[r2SCAN+rVV10] NbVW2S8 [Pmm2]: formation energy = -1.00 eV atom⁻¹
[r2SCAN+rVV10] Tl2Ag2HfSe4 (thallium silver hafnium selenide) [C2/m, no. 12]: formation energy = -0.71 eV atom⁻¹
[r²SCAN] BaBi2Ta2O9 (barium bismuth tantalum oxide) [I4/mmm, no. 139]: formation energy = -2.56 eV atom⁻¹
[r²SCAN] intermetallic CaYPd [C2/m, no. 12]: formation energy = -0.53 eV atom⁻¹